Computed values

Formula	Symmetry	System	Functional	Result
ruthenium (Ru)	-	substitutional vanadium, 6.25% V substitution	WC	density of states within about 0.4 eV of the Fermi level 0.826 states/eV per atom
Ca$_{2}$VO$_{4}$	-	(010) film, about 14 Å thick, orientation given in the ordered crystal's axes, with strontium in place of the outermost calcium	HSE06	ionization potential 3.41 eV
Nb$_{3}$Ru$_{4}$Cu	I4/mmm, no. 139	(100) slab, slab thickness = 8.8 Å	HSE06	calculated band gap 0.00 eV
Pd$_{5}$Ag$_{2}$Te	I4mm, no. 107	Se$_{\mathrm{Te}}$ center, 1/4 substitution	PET-OMAD-S (machine-learned potential)	substitution energy 0.51 eV